Computed values

| compound | system | theory | remark | core-level Mo 3d5/2 binding energy (from the Fermi level, calibrated to one measured line) [eV] | core-level Mo 3d5/2 binding-energy shift (relative to the substrate's own line) [eV] |
|---|---|---|---|---|---|
| clean Mo(110) | surface Mo atom (bonded to 10 Mo, and to 2 C and Ru of the adsorbate; 0.1 Å above the adsorbate-free surface's top heavy atom; one of 2 alike) beside intact adsorbed (2,4-dimethylpentadienyl)(ethylcyclopentadienyl)ruthenium, surface concentration Γ = 0.89 nm⁻² | PBEsol ΔSCF on r²SCAN+rVV10 geometries | its lab check passed, but had no case like this; partly dissociated, with a bond stretched by over 18% | 227.88 | -0.01 |